crystal; symmetry; system; functional; electronic density of states near the Fermi level (within about 0.4 eV) [states/eV per atom]
PtZn3; I4/mmm; Ir substituting for Pt, 1 in 9; r2SCAN+SOC; 0.228
NbMo7; R-3m, No. 166; neutral Nb-on-Mo antisite (site 1 of 3), 32 atoms/cell; r2SCAN; 0.492